Ac3SbTe3 (P213) by r²SCAN+rVV10 → E_f -1.83 eV atom⁻¹
monoclinic tantalum ditelluride (C2/m) by r²SCAN+D4 → E_f -0.43 eV atom⁻¹
Zr2NS2 (P-3m1) by r2SCAN → E_f -1.75 eV atom⁻¹
CsSc3ZrS6 (P21/m) by r2SCAN → E_f -2.05 eV atom⁻¹